{"compound": "ZrNbCSi", "space_group": "P-3m1", "system": "constrained to the ZrNbCGe lattice", "method": "r²SCAN", "density of states within about 0.2 eV of the Fermi level [states/eV per atom]": 0.384}
{"compound": "Ir2InAl", "space_group": "P4/mmm", "method": "r²SCAN", "formation energy [eV per atom]": -0.58}
{"compound": "Cd2Hg2ZnS5", "space_group": "I-4m2", "system": "biaxial ε_∥ = -1%, (001) plane", "method": "r²SCAN", "remark": "without LO-TO splitting", "highest zone-center phonon [cm⁻¹]": 300}
{"compound": "Sr3SSe2", "space_group": "P-3m1", "system": "pressurized to 0.5 GPa", "method": "r2SCAN+D3(BJ)", "static dielectric constant": 10.0}